{"formula": "monoclinic ordered Ga0.25Al0.75P0.75As0.25", "sg": "Pm", "case": "neutral arsenic vacancy (V(As)), relative to the pure elements, supercell of 32 atoms", "xc": "revTPSS", "remark": "doubtful: it includes the strain energy of another functional's geometry", "ΔEf [eV]": 3.53}
{"formula": "tetragonal ordered Sn0.25Ge0.75", "sg": "I-42d", "case": "gallium atom occupying a tin lattice site (Ga(Sn)), site fraction 1/8", "xc": "r2SCAN+SOC", "near-Fermi-level density of states (DOS, window half-width ≈ 0.4 eV) [states/eV per atom]": 0.126}
{"formula": "Hf2NbSnS8", "sg": "P2/m", "case": "sheet, 1 layer", "xc": "rVV10", "work function φ [eV]": 5.70}
{"formula": "monoclinic Ca3 P3 S2 Te1 Y3", "sg": "Cm", "xc": "HSE06", "average volume per atom [Å³ per atom]": 24.6}
{"formula": "orthorhombic In5 Mn1 Rh6", "sg": "Cmmm", "xc": "PET-OMat-S (machine-learned potential)", "average volume per atom [Å³ per atom]": 16.5}
{"formula": "hexagonal ZrP", "case": "hafnium atom occupying a zirconium lattice site (Hf(Zr)), site fraction 1/16", "xc": "SCAN", "near-Fermi-level density of states (DOS, window half-width ≈ 0.4 eV) [states/eV per atom]": 0.295}
{"formula": "NaSnBr3", "sg": "Cmc21", "xc": "rVV10", "hole effective mass mh* harmonically averaged over directions [m₀]": 1.118}
{"formula": "(010)-oriented orthorhombic Bi1 Ca1 Li1 surface", "sg": "Pnma", "case": "11.7 Å thick film", "xc": "HSE06", "VBM depth below vacuum [eV]": 3.52}
{"formula": "orthorhombic Al1 Ge1 Mn4", "sg": "Pmc21", "xc": "LDA", "near-Fermi-level density of states (DOS, window half-width ≈ 0.4 eV) [states/eV per atom]": 1.065, "spin polarization near the Fermi level [%]": -7.24, "highest spin moment of any atom [μ_B]": 2.462}
{"formula": "(110)-oriented tetragonal La4 Se5 Y1 surface", "sg": "I4/mmm", "case": "11.9 Å thick film", "xc": "r2SCAN+rVV10", "work function φ [eV]": 2.50}
{"formula": "cubic H6 Ir1 Na1 Pb1", "sg": "F-43m", "case": "nickel atom occupying an iridium lattice site (Ni(Ir)), site fraction 1/4", "xc": "AM05", "remark": "doubtful", "net magnetic moment of the simulation cell (spin only) [μ_B]": 0.407, "highest spin moment of any atom [μ_B]": 0.122}
{"formula": "trigonal Ga1 In2 La3", "sg": "P-3m1", "xc": "PET-OMAD-S (machine-learned potential)", "average volume per atom [Å³ per atom]": 27.9}
{"formula": "monoclinic Bi2 O6 S1", "sg": "C2/c", "case": "hydrogen atom occupying an oxygen lattice site (H(O)) (site 1 of 3), dopant: H, 4.17%", "xc": "LDA", "net magnetic moment of the simulation cell (spin only) [μ_B]": 1, "highest spin moment of any atom [μ_B]": 0.479}
{"formula": "monoclinic Co8 Rh1 Ta3", "sg": "P2/m", "case": "vanadium atom occupying a tantalum lattice site (next to 12 Co), site fraction 1/6", "xc": "LDA", "near-Fermi-level density of states (DOS, window half-width ≈ 0.4 eV) [states/eV per atom]": 1.073}
{"formula": "Ba2In6Sn", "sg": "P-3m1", "case": "(11-20) surface, 13.5 Å film", "xc": "HSE06", "near-Fermi-level density of states (DOS, window half-width ≈ 0.2 eV) [states/eV per atom]": 0.361}
{"formula": "tetragonal Al1 Co2 Ni1", "sg": "P4/mmm", "case": "neutral cobalt-on-nickel antisite (Co(Ni)), 32 atoms per supercell", "xc": "r²SCAN", "near-Fermi-level density of states (DOS, window half-width ≈ 0.4 eV) [states/eV per atom]": 0.674, "spin polarization near the Fermi level [%]": -57.66, "net magnetic moment of the simulation cell (spin only) [μ_B]": 26.53, "highest spin moment of any atom [μ_B]": 1.708}
{"formula": "(001)-oriented orthorhombic perovskite YInO3 surface", "case": "8.2 Å thick film", "xc": "HSE06", "EA [eV]": 3.38}
{"formula": "(001)-oriented monoclinic Al1 Mo6 Ti2 surface", "sg": "C2/m", "case": "9.6 Å thick film", "xc": "MACE-MPA-0 (machine-learned potential)", "specific surface energy [J m⁻²]": 2.71}
{"formula": "trigonal Al4 In2 P5 Sb1", "sg": "P3m1", "case": "neutral interstitial aluminum (Al(i)), 36 atoms per supercell", "xc": "sX-LDA", "computed HOMO-LUMO gap [eV]": 0.000}
{"formula": "Bi2S2Se", "case": "Br substituting for Se in a sheet, 1 in 7", "xc": "HSE06", "remark": "doubtful", "work function φ [eV]": 4.73}
{"formula": "trigonal ordered Cs0.5K0.5NaTe", "sg": "P-3m1", "xc": "HSE06", "computed lowest direct bandgap [eV]": 2.729}
{"formula": "(001)-oriented monoclinic Cu1 S2 Sb1 surface", "sg": "C2/c", "case": "10.6 Å thick film", "experiment": "Cu1 S2 Sb1 (phase not stated): electron affinity = 3.43 eV (measured ionisation energy minus 300 K indirect gap, XPS and optical absorption)", "xc": "LDA", "EA [eV]": 4.95}
{"formula": "monoclinic Al4 Gd1 Ge2 Pt1", "sg": "C2/m", "xc": "HSE06", "near-Fermi-level density of states (DOS, window half-width ≈ 0.4 eV) [states/eV per atom]": 0.166, "spin polarization near the Fermi level [%]": 9.71, "highest spin moment of any atom [μ_B]": 7.102}
{"formula": "triclinic Cd1 Cl4 Cu1 H8 O4", "sg": "P-1", "xc": "HSE06", "remark": "doubtful", "computed maximum gap around the Fermi energy [eV]": 3.327}
{"formula": "tetragonal Au1 Pd1 Sc2", "sg": "P4/mmm", "case": "neutral palladium vacancy (V(Pd)), 32 atoms per supercell", "xc": "r²SCAN", "average displacement of first-nearest-neighbor atoms away from the defect site [angstrom]": -0.033, "greatest distance moved by any host atom [angstrom]": 0.033}
{"formula": "MgCd3SeTe3", "sg": "Amm2", "case": "neutral Se vacancy, 32-atom cell, from the pure elements", "xc": "HSE06", "ΔEf [eV]": 3.14}
{"formula": "rhombohedral ordered Ga0.25Al0.75P0.75Sb0.25", "sg": "R3m", "xc": "r²SCAN", "formation energy [eV atom⁻¹]": -0.52}
{"formula": "trigonal ordered Rb0.5K0.5AgTe", "sg": "P-3m1", "xc": "MACE-MPA-0 (machine-learned potential)", "formation energy [eV atom⁻¹]": -0.68}
{"formula": "ScCo2ZnGe2", "sg": "P-3m1", "case": "(11-20) surface, 7.9 Å film", "xc": "r2SCAN-L", "near-Fermi-level density of states (DOS, window half-width ≈ 0.2 eV) [states/eV per atom]": 0.800}
{"formula": "Fr2Na3LiP2", "sg": "Pm", "xc": "PET-MAD-S 1.6 (machine-learned potential)", "bulk elastic modulus [GPa]": 18}
{"formula": "Co5NiAg2", "sg": "Cm", "case": "neutral Co vacancy (site 1 of 5), 24-atom cell, from the pure elements", "xc": "HSE06", "remark": "doubtful: it includes the strain energy of another functional's geometry", "ΔEf [eV]": 0.35}
{"formula": "tetragonal Mo1 Rh9 Ta2", "sg": "P4/mmm", "case": "neutral rhodium vacancy (V(Rh)) (site 4 of 4), 48 atoms per supercell", "xc": "BEEF-vdW", "near-Fermi-level density of states (DOS, window half-width ≈ 0.4 eV) [states/eV per atom]": 0.681}